## GaIn3As4 structure under an imposed strain of −1.6%
HSE with spin-orbit coupling, exact exchange interpolated by composition results
min(EX, EL) − EΓ: 0.566 eV

## Ba paired with O in Al1Ga18In17N36 of 8 nm thickness
HSE06 with charge correction, with the valence edge from PBE+U shifted to HSE06 results
energy level above the valence-band maximum (VBM): 0.6762 eV

## silver aluminum sulfide (AgAlS2) (P3m1)
r²SCAN+rVV10 results
net magnetization: 0.00 μB per atom

## Si: silicon with 1 Al added and 3 Si removed, in charge state +1, structure 67ad53
r2SCAN results
E_rel (start = 0): -0.51 eV

## Nb2Sn5 (P-1)
r²SCAN+rVV10 results
formation energy: -0.09 eV atom⁻¹

## NH-bridged silicon dimer terminated by NC (left) and H (right)
r²SCAN ΔSCF with a full core hole results
ΔEB(N 1s): -0.80 eV
Si 2p CLS (left atom): 1.33 eV

## PtSnY (P-62m)
r2SCAN results
density: 10.30 g/cm^3
E_compound − E_competing phases: -154 meV per atom
energy of cohesion: 5.54 eV atom⁻¹
electronic DOS g(EF): 0.30 per eV per atom

## ArAs4NeO6 (P6/mmm)
HSE06 results
computed energy band gap: 4.60 eV

## CsBaI3 (Cmcm)
r²SCAN+U ΔSCF results
Eu(II) luminescence Stokes shift: 0.16 eV
energy separation from the Eu²⁺ 5d level up to the CBM: 0.67 eV

## CsPd3Pb2 (P-3m1), (0001) surface
r²SCAN+rVV10 results
vacuum work function: 1.53 eV

## ZnTe, doped with 10^19.7 cm⁻³ Na, grown at 1000 °C with anion share 0.9 and 10^0 bar of hydrogen, annealed at 700 °C
VASP (PBEsol with hybrid band edges) results
log10 of the hole concentration in cm⁻³: 18.08
compensating charge density (log10 of the value in cm⁻³): 18.98
supersaturation (μ − μ_sat): 0.110 eV

## BiGe12In11O42 (P-3m1)
r2SCAN results
density: 7.15 g/cm^3
E_compound − E_competing phases: 8 meV per atom
energy of cohesion: 4.76 eV atom⁻¹